| Compound | System | Functional | Remark | Result |
|---|---|---|---|---|
| stack of SiO2 on Si(110) (model 2) | interface (1) | hybrid DFT (HSE06) | one small model of the interface; this method missed its lab check | valence-band offset between Si and amorphous SiO2, positive when the Si VBM is higher 3.63 eV; conduction band offset (CBO) of amorphous SiO2 relative to Si, positive if the amorphous SiO2 CBM is higher 2.72 eV |
| a stack of SiO2 on the polar faces of 4H-SiC (model 3) | interface 2, the C face, (000-1), of 4H-SiC against SiO2 | HISS | one small model of the interface; the same calculation in HSE06 missed its lab check | valence band offset (VBM of 4H-SiC less that of amorphous SiO2) 2.99 eV; conduction band offset (CBM of amorphous SiO2 less that of 4H-SiC) 1.87 eV |
| stack of La-doped HfO2/SiO2 on Si(001) | interface 1, the upper (001) face of Si against SiO2 | TASK | one small model of the interface; the same calculation in HSE06 missed its lab check | valence-band offset between Si and amorphous SiO2, positive when the Si VBM is higher 3.70 eV; conduction band offset (CBO) of amorphous SiO2 relative to Si, positive if the amorphous SiO2 CBM is higher 3.79 eV |